DFT results

- the reaction HCOOH* → HCO* + OH* on Ru(0001) precovered with 9.8 CO per nm², 1.02 nm² cell: harmonic transition-state theory on rev-vdW-DF2 (remark: this method missed its lab check on clean surfaces' barriers; the barrier may be too high, as the path starts above the reactants' lowest state; any barrier to entering the layer is left out) log10 γ (reaction probability per gas-phase collision with the surface, no blocking by the layer, 300 °C) -3.9
- bond-breaking step HCOOH* → HCOO* + H* on oxygen-precovered molybdenum (110), 10.7 O nm⁻², 1.12 nm² cell: harmonic transition-state theory on rev-vdW-DF2 (remark: this method missed its lab check on clean surfaces' barriers; the layer has a lower arrangement that the search missed; counts from the reactant's rearranged layer; the top may be too high, as its layer is in a higher form than the reactant's; any barrier to entering the layer is left out) log10 γ (reaction probability per gas-phase collision with the surface, no blocking by the layer, 300 °C) -2.5
- reaction Si3H8* → SiH3SiH2* + SiH3* on Si-terminated tetragonal MoSi2(112) precovered with 16.9 Si per nm², 1.24 nm² cell: harmonic transition-state theory on optB88-vdW//rev-vdW-DF2 (remark: the same calculation in rev-vdW-DF2 missed its lab check on clean surfaces' barriers; the layer has a lower arrangement that the search missed; the surface itself rearranges; counts from the reactant's rearranged layer) log₁₀ of the surface reaction probability per collision from the gas phase at 300 °C -5.4
- surface reaction *HF → *F + *H on the Rh(111) surface already carrying 13.9 fluorine atoms per nm², 1.01 nm² cell: harmonic transition-state theory on rev-vdW-DF2 (remark: this method missed its lab check on clean surfaces' barriers) log10 γ (reaction probability per gas-phase collision with the surface, no blocking by the layer, 300 °C) -22.3
- the reaction (CH3)2NNH2* → N(CH3)2* + NH2* on Ir(111) precovered with 9.7 F per nm², 1.03 nm² cell: harmonic transition-state theory on optB88-vdW//rev-vdW-DF2 (remark: the same calculation in rev-vdW-DF2 missed its lab check on clean surfaces' barriers; the barrier may be too low, as DFT didn't follow the whole path; any barrier to entering the layer is left out) log10 γ (reaction probability per gas-phase collision with the surface, no blocking by the layer, 300 °C) 0.0